{"formula": "SiSe", "sg": "Cmc2_1, no. 36", "case": "2D slab, number of layers: 1", "xc": "rVV10", "ionization energy [eV]": 4.92}
{"formula": "PbBiO2F (001) surface", "sg": "P2_1/m, no. 11", "case": "d_slab = 14.4 Å", "xc": "PBEsol", "surface energy [J/m²]": 0.46}
{"formula": "LaAuAs", "sg": "P6_3/mmc, no. 194", "xc": "r2SCAN+D3(BJ)+SOC", "density of states within about 0.4 eV of the Fermi level [states/eV per atom]": 0.610}
{"formula": "NaTmS2O8", "sg": "P21/m", "case": "(010) surface, 3.4 Å film", "xc": "PBEsol", "magnetic moment [μB per atom]": 0.17}
{"formula": "Nb2VSi2 (100) surface", "sg": "P4/mbm, no. 127", "case": "d_slab = 13.0 Å", "xc": "PBEsol", "surface energy [J/m²]": 2.83}
{"formula": "BaSr", "sg": "P63/mmc", "case": "La substituting for Ba, 1 in 18", "xc": "r2SCAN", "density of states within about 0.4 eV of the Fermi level [states/eV per atom]": 1.519}
{"formula": "FeRhNi6", "sg": "P4/mmm, no. 123", "case": "neutral Rh-on-Fe antisite defect, 32-atom supercell, elemental reference states", "xc": "r2SCAN", "formation energy [eV]": 0.43}
{"formula": "SrAg2Zn", "sg": "R3m, no. 160", "xc": "r2SCAN+D3(BJ)", "density of states within about 0.4 eV of the Fermi level [states/eV per atom]": 0.406}
{"formula": "LaScAl4", "sg": "F-43m, no. 216", "case": "Zr atom occupying a Sc lattice site, 1/4 substitution", "xc": "PET-OMAD-S (machine-learned potential)", "substitution energy [eV]": 0.06}
{"formula": "Co3O4", "sg": "Fd-3m", "case": "neutral O interstitial, 28-atom cell", "xc": "PBEsol", "largest shift of a host atom [Å]": 0.658}
{"formula": "Ni3In", "sg": "P63/mmc", "case": "Nb substituting for In, 1 in 6", "xc": "PBEsol", "lattice constant a [Å]": 5.232, "lattice constant c [Å]": 4.173, "mean distance from the doped site to its 12 nearest neighbours [Å]": 2.581, "change in volume per atom [%]": -1.070}
{"formula": "Mo7Ag", "sg": "P4/mmm", "case": "neutral B interstitial, 32-atom cell, Ag-rich", "xc": "r2SCAN", "formation energy [eV]": 0.87}
{"formula": "Pt5In", "sg": "C2/m, no. 12", "xc": "PET-MAD-S 1.6 (machine-learned potential)", "formation energy [eV per atom]": -0.25}
{"formula": "CaRuCuSi2 (100) surface", "sg": "I-4m2, no. 119", "case": "d_slab = 8.0 Å", "xc": "r2SCAN", "density of states within about 0.2 eV of the Fermi level [states/eV per atom]": 0.558}
{"formula": "CaLa2Ni4Ga2", "sg": "C2/m, no. 12", "xc": "HSE06", "calculated band gap [eV]": 0.00}
{"formula": "BaMgAg (100) surface", "sg": "P4/nmm, no. 129", "case": "d_slab = 11.7 Å", "xc": "SevenNet-l3i5 (machine-learned potential)", "surface energy [J/m²]": 0.34}
{"formula": "Hf4SbAs", "sg": "Cmcm, no. 63", "xc": "SG4", "density of states within about 0.4 eV of the Fermi level [states/eV per atom]": 0.592}
{"formula": "MgZrRuRh", "sg": "F-43m, no. 216", "xc": "SevenNet-0 (machine-learned potential)", "shear modulus (Hill average) [GPa]": 39.70, "Young's modulus (Hill average) [GPa]": 109.9, "elastic constant C11 [GPa]": 204.2, "elastic constant C12 [GPa]": 134.6, "elastic constant C44 [GPa]": 43.31, "Poisson's ratio (Hill average)": 0.384}
{"formula": "FePd3", "sg": "C2/m, no. 12", "case": "Ag atom occupying a Pd lattice site (site 3 of 3), 1/24 substitution", "xc": "TM", "density of states within about 0.4 eV of the Fermi level [states/eV per atom]": 0.801, "spin polarisation near the Fermi level [%]": -42.48, "net spin moment of the cell [μB]": 33.5, "largest spin moment on one atom [μB]": 3.323}
{"formula": "MgZrPdCu", "sg": "F-43m, no. 216", "case": "neutral missing Zr atom, cell size N_atoms = 32", "xc": "MS1", "density of states within about 0.4 eV of the Fermi level [states/eV per atom]": 0.616}
{"formula": "V3Ni", "sg": "Pm-3n, no. 223", "xc": "HSE12s", "density of states within about 0.4 eV of the Fermi level [states/eV per atom]": 0.862}
{"formula": "KAg2VO4 (100) surface", "sg": "I-42m, no. 121", "case": "d_slab = 14.5 Å", "xc": "r2SCAN", "ionization energy [eV]": 5.40}
{"formula": "CsRb4Br5 (100) surface", "sg": "I4/mmm, no. 139", "case": "d_slab = 9.8 Å", "xc": "HISS+SOC", "electron affinity [eV]": 1.33}
{"formula": "ZnInGeAs3", "sg": "Cm, no. 8", "case": "Cu atom occupying a Zn lattice site, 1/6 substitution", "xc": "PBEsol", "density of states within about 0.4 eV of the Fermi level [states/eV per atom]": 0.153}
{"formula": "Mg2LaPd2", "sg": "I4/mmm, no. 139", "xc": "r2SCAN", "volume [Å³ per atom]": 21.5}
{"formula": "TiMnPtAl (110) surface", "sg": "F-43m, no. 216", "case": "d_slab = 6.3 Å", "xc": "r2SCAN+rVV10", "remark": "doubtful", "magnetic moment [μB per atom]": 0.67}
{"formula": "D019 Ti3In", "case": "Pd atom occupying an In lattice site, 1/6 substitution", "xc": "r2SCAN", "lattice constant a [Å]": 5.848, "lattice constant c [Å]": 4.787, "mean distance from the doped site to its 12 nearest neighbours [Å]": 2.898, "change in volume per atom [%]": -1.579}
{"formula": "Lu3TaO7", "sg": "C222_1, no. 20", "xc": "DD-RSH-CAM", "calculated widest gap near the Fermi level [eV]": 6.556, "calculated gap between filled and empty levels [eV]": 6.556}
{"formula": "BeCuSeTe", "sg": "Cc", "xc": "rSCAN", "formation energy [eV per atom]": -0.36}
{"formula": "YAlCO", "sg": "P63mc", "case": "(11-20) surface, 6.9 Å film", "xc": "N12-SX", "calculated band gap [eV]": 2.31}
{"formula": "Ir4Rh6NiPt3", "sg": "P1, no. 1", "xc": "r2SCAN", "volume [Å³ per atom]": 14.0}
{"formula": "MgSc3N", "sg": "Pm-3m, no. 221", "case": "neutral missing N atom, cell size N_atoms = 35", "xc": "HSE06", "density of states within about 0.4 eV of the Fermi level [states/eV per atom]": 0.485}